r2SCAN+rVV10//rev-vdW-DF2 run on the reaction CH* + O* → OH* + C* on Ru(0001) (remark: the same calculation in rev-vdW-DF2 missed its lab check) finished: activation barrier from the separately adsorbed reactants = 2.02 eV
optB88-vdW//rev-vdW-DF2 run on MoOCl4* + H* → MoOCl3* + HCl* over Mo(110) at an H precoverage of 10.7 per nm², A = 1.12 nm² (remark: the same calculation in rev-vdW-DF2 missed its lab check on clean surfaces' barriers; an adsorbed state may be short-lived; it may split as it lands; the layer rearranges into a higher form than its reference, and a lower one may exist; only an estimate, as no saddle converged) finished: activation barrier from the separately adsorbed reactants = 2.04 eV
r2SCAN+rVV10//rev-vdW-DF2 run on elementary step CH3CH* + O* → CH3C* + OH* on Rh(111) (remark: the same calculation in rev-vdW-DF2 missed its lab check; only an estimate, as no saddle converged; the slab's lower magnetic state isn't used) finished: activation barrier from the separately adsorbed reactants = 0.83 eV